DFT results

Formula; Symmetry; Case; Method; Remark; Surface energy [J m-2]
Hg3Se2Te(010) surface; Imm2, #44; slab thickness = 13.6 Å; Stillinger-Weber (force field); -; 0.5
ordered Sn0.5Si0.5O2(100) surface; Pmn2_1, #31; slab thickness = 7.5 Å; RPBE; doubtful: it includes the strain energy of another functional's geometry; 1.1
ordered Na0.5Li2.5P(11-20) surface; P3m1, #156; slab thickness = 10.8 Å; PBEsol; -; 0.7
NaO2Sb(110) surface; C2/c, #15; slab thickness = 9.2 Å; WC; doubtful: it includes the strain energy of another functional's geometry; 0.3
L21 AlFe2Nb(110) surface; -; slab thickness = 4.2 Å; MACE-MPA-0+D3(BJ) (machine-learned potential); -; 2.8
fluorite-type CoSi2(111) surface; Fm-3m, #225; slab thickness = 18.4 Å; r2SCAN; -; 1.7
C2Hf3N(100) surface; C2/m, #12; slab thickness = 13.7 Å; PBEsol; -; 1.8
BeO2Zn(11-20) surface; P3m1, #156; slab thickness = 4.5 Å; PW91; doubtful: it includes the strain energy of another functional's geometry; 1.0
As2In3P(11-20) surface; P3m1, #156; slab thickness = 6.5 Å; PBE; -; 0.5
TaNiSi2; Pmn21; (100) surface, 4.1 Å film; MACE-MPA-0 (machine-learned potential); -; 1.4
HfPtSi2(010) surface; Pmn2_1, #31; slab thickness = 11.5 Å; revPBE; doubtful: it includes the strain energy of another functional's geometry; 1.7
FeB-type HfSi(100) surface; -; slab thickness = 10.2 Å; PET-MAD-S 1.6 (machine-learned potential); -; 2.7